{"formula": "BiSbSe2Te", "sg": "R3m", "case": "+0.75% isotropic strain within the (0001) plane", "xc": "PET-OMat-S+D3(BJ) (machine-learned potential)", "energy relative to the unstrained cell [meV/atom]": 0.637, "mean in-plane stress, positive in tension [GPa]": 0.436}
{"formula": "CsFe2SiAs", "sg": "I4mm", "case": "+1% isotropic strain within the (001) plane", "xc": "PET-OMat-S (machine-learned potential)", "remark": "doubtful: it relaxed to a cell whose proportions differ from the given one's by over 8%", "energy relative to the unstrained cell [meV/atom]": 0.188, "mean in-plane stress, positive in tension [GPa]": 0.136}
{"formula": "wurtzite GaN", "sg": "P63mc", "case": "+2.4% isotropic strain within the (0001) plane", "xc": "DFT-r2SCAN", "energy relative to the unstrained cell [meV/atom]": 17.09, "mean in-plane stress, positive in tension [GPa]": 9.634}
{"formula": "AuBe5-type ZrNi5", "sg": "F-43m", "case": "-2.4% biaxial strain in the (111) plane, other dimensions held", "xc": "EAM (force field)", "energy relative to the unstrained cell [meV/atom]": 16.64, "mean in-plane stress, positive in tension [GPa]": -9.750}
{"formula": "In2GaAlO6", "sg": "P-6m2", "case": "+2.4% uniaxial strain along [0001]", "xc": "SevenNet-l3i5 (machine-learned potential)", "energy relative to the unstrained cell [meV/atom]": 4.086, "uniaxial stress, positive in tension [GPa]": 4.747}
{"formula": "InGa3Al2N6", "sg": "P-4m2", "case": "-2.25% biaxial strain in the (110) plane", "xc": "r2SCAN+D3(BJ)-ATM", "energy relative to the unstrained cell [meV/atom]": 10.28, "mean in-plane stress, positive in tension [GPa]": -6.455}
{"formula": "ordered Sn0.125Ge0.75Si0.125", "sg": "P3m1", "case": "uniaxial strain ∥ [0001]: -1.5%", "xc": "GFN1-xTB (tight binding)", "energy relative to the unstrained cell [meV/atom]": 1.832, "uniaxial stress, positive in tension [GPa]": -1.546}
{"formula": "ordered Sn0.5Ge0.5", "sg": "Imm2", "case": "uniaxial strain ∥ [010]: +1%", "xc": "GFN1-xTB (tight binding)", "energy relative to the unstrained cell [meV/atom]": 0.416, "uniaxial stress, positive in tension [GPa]": 0.565}